{"formula": "amorphous SiO2 with 4.1 OH per nm²", "case": "reaction O-[C3H9Si]* + Ru(EtCp)2 → O-Ru(EtCp)* + [C3H9Si]EtCp (Ru(EtCp)2 = bis(ethylcyclopentadienyl)ruthenium) at a full inhibitor layer of (dimethylamino)trimethylsilane (bound by SiMe3(NMe2) + H* → SiC3H9* + C2H7N; 2.8 per nm²), less one molecule per cell,, 1.45 nm² cell", "xc": "r2SCAN+rVV10", "remark": "not checked against measurements; one patch of a glass that a learned potential made; the separated products may be too high; the slab has a lower form", "energy of the separated products relative to the separated reactants [eV]": 3.73}
{"formula": "gaseous AlH2(OSiMe3)⁺", "case": "doublet, cation of: dihydrido(trimethylsiloxo)aluminium", "xc": "ωB97X-D3(BJ)", "Al–H distance (center to ligand) [angstrom]": 1.564, "Al–O distance [angstrom]": 1.737, "angle between two Al–H bonds [degrees]": 133, "smallest angle between Al–H and Al–O bonds at the same Al atom [degrees]": 113, "maximum H-Al-O angle [degrees]": 114}
{"formula": "the gas-phase ion-pair formation e⁻ + GeH2(CO) → GeH2⁻ + CO⁺ + e⁻", "xc": "r2SCAN-D4//ωB97X-D3(BJ)", "remark": "not checked against measurements", "minimum energy thermochemically required for the reaction at 0 K [eV]": 13.59}
{"formula": "the gas-phase dissociation 1,3-C4F6 → C2F3 + C2F3", "case": "parent molecule: hexafluoro-1,3-butadiene", "xc": "B2GP-PLYP-D3(BJ)//ωB97X-D3(BJ)", "remark": "not checked against measurements", "bond dissociation energy D_0 [eV]": 5.46}
{"formula": "Pd5ZnP", "sg": "P4/mmm", "case": "r2SCAN structure", "xc": "LAK + Boltzmann transport with a constant mean free path", "remark": "the same calculation in r2SCAN missed its lab check", "n_H(295 K) from the magnitude of the mean Hall coefficient [×10²² cm⁻³]": 2.71, "μ_H/λ at 295 K (mean free path λ in nm) [cm2/V·s]": 1.51}
{"formula": "Au", "sg": "No. 225", "case": "freestanding [110]-oriented nanowire, 1.33 nm in diameter,, 23-atom repeat unit, axial transport at 300 K", "xc": "r2SCAN", "remark": "not checked against measurements", "ballistic conductance G with a rigid -0.2 eV shift of the Fermi level [G₀]": 16.9, "ballistic conductance G with a rigid -0.1 eV shift of the Fermi level [G₀]": 17.0, "ballistic conductance G with a rigid +0.1 eV shift of the Fermi level [G₀]": 16.5, "ballistic conductance G with a rigid +0.2 eV shift of the Fermi level [G₀]": 15.9}
{"formula": "unsupported (001) nanosheet comprising 7 cationic layers of orthorhombic Pca21-Hf0.5Zr0.5O2", "case": "c-axis bulk polarization, alternating hafnium and zirconium planes, uncovered surfaces, face polarity assigned as cut", "xc": "PBEsol on r2SCAN+rVV10 geometries", "remark": "not checked against measurements; the film left that phase as it relaxed, and what it became depends on the search", "surface excess energy per unit area relative to the parent crystal, averaged over both sides [J m-2]": 1.592, "E_rel (reference: bulk monoclinic P21/c) [meV per cation]": 431.3, "E_vac at the face with positive polarisation charge referenced to E_vac at the face with negative polarisation charge [eV]": 0.08}
{"formula": "LaCl3(s)", "sg": "P63/m", "case": "etch reaction LaCl3(s) + PMe3(g) → LaCl3(PMe3)(g)", "xc": "RPBE//r2SCAN+rVV10", "remark": "only r2SCAN+rVV10 has a lab check's verdict", "energy change of the overall reaction per etched atom [eV]": 0.67}
{"formula": "hydroxylated α-Al2O3(0001), with 15.3 bridging OH per nm²", "case": "Si atom (in ClH2Si; bonded to 2 H and Cl, and to O of the surface) of the adsorbed product of the step O-H* + SiH2Cl2 → O-SiH2Cl* + HCl, coverage 0.73 per nm²", "xc": "PBEsol ΔSCF on r2SCAN+rVV10 geometries", "remark": "its lab check passed, but had no case like this; the product may have lower forms", "Si 2p3/2 XPS peak position on a binding-energy scale zeroed at the adsorbate-free surface's vacuum level and calibrated with one measured line [eV]": 106.25}
{"formula": "Al3Sc", "sg": "Pm-3m", "case": "W on Sc's site at the superlattice intrinsic stacking fault on (111), with a shift of 1/3[-1-12]", "xc": "r2SCAN", "Q_Bader(W), site nearest the fault plane [e]": -2.86, "shortest interatomic distance from W at the site adjacent to the fault plane (closest site) [angstrom]": 2.751, "Bader charge of W far from the fault [e]": -2.50, "distance between W and its closest neighboring atom, far from the fault [angstrom]": 2.831, "V_rel (far from the fault) [Å3]": -11.2}
{"formula": "Mo(110) surface with a 1/2 ML (2×1) oxygen overlayer in threefold sites", "case": "surface Mo atom (bonded to 2 O and 10 Mo, and to O of the adsorbate; 1.1 Å below the adsorbate-free surface's top heavy atom) beside intact adsorbed CF3COOH, θ = 0.89 nm⁻²", "xc": "PBEsol ΔSCF on r2SCAN+rVV10 geometries", "remark": "its lab check passed, but had no case like this; at best metastable, as a reacted form is lower", "Fermi-referenced Mo 3d5/2 XPS binding energy calibrated to a single measured peak [eV]": 228.35, "Mo 3d5/2 binding energy shift relative to the substrate peak [eV]": 0.45}
{"formula": "polar Pca2₁ ZrO2 containing Ni on 3.12% of cation sites together with compensating O-site vacancies on 1.56% of O sites", "case": "fully relaxed Zr31NiO63 supercell, one special quasi-random structure", "xc": "r2SCAN+rVV10", "remark": "not checked against measurements", "calculated bandgap (counting any defect levels) [eV]": 2.6}